DFT results

The solute W on the (0001) surface of Ru (P63/mmc) (unreconstructed, with the A step (close-packed, with a square microfacet), on the vicinal (01-19) surface with terraces 10.5 Å wide on average, between A and B steps in turn, one W per 8.1 Å of step, with W in place of a top-layer Ru atom at the step's foot) was studied in GGA-PBEsol, where its height above the unrelaxed step edge equals -2.03 Å, its offset from the unrelaxed step edge towards the lower terrace equals 1.59 Å and its shortest W-Ru distance equals 2.56 Å.